Computed values

Q: What does GGA-PBEsol give for a (11-20) slab of Li₂TaNbO₆ (lithium tantalum niobium oxide) (R-3) (10.3 Å thick layer)?
A: The CBM depth below vacuum is 3.9 eV.

Task: estimate the GGA-PBEsol result for a (11-20) slab of HgZnSSe (P3m1) (6.0 Å thick layer).
Answer: CBM depth below vacuum 4.2 eV